First-principles data

initially bare TiN(100), then modified (N replaced by 2 O: 2.8 per nm²), recoil ejection of TiO from the surface, kick along the outward normal to the group TiO as a whole, which has 3 Ti-N and 2 Ti-O bonds to the surface and whose Ti lies 1.64 Å below the highest atom, 0.71 nm² cell at 0 K, one trajectory after a recoil of 6.981 eV by r2SCAN molecular dynamics -> rise in potential energy 13.03 fs into the simulation 1.03 eV, rise in potential energy 24.05 fs into the simulation 2.37 eV, rise in potential energy 40.03 fs into the simulation 3.90 eV, rise in potential energy 59.68 fs into the simulation 5.02 eV, rise in potential energy 84.94 fs into the simulation 5.74 eV, rise in potential energy 115.82 fs into the simulation 5.97 eV
CoSi2 (cobalt silicide) (Fm-3m), unsupported (100) film with a thickness of 3.1 nm, made, 23 atomic planes, both outermost planes Si, [001] transport at 300 K by RPBE on rescaled r2SCAN geometries (remark: not checked against measurements) -> ballistic conductance per unit width 31.0 G₀/nm, ballistic conductance per unit area 0.766 ×10¹⁵ S/m², per-area ballistic conductance ratio (G/A)/(G/A)_bulk 0.973, fraction of bulk conductivity at the same constant scattering time 0.851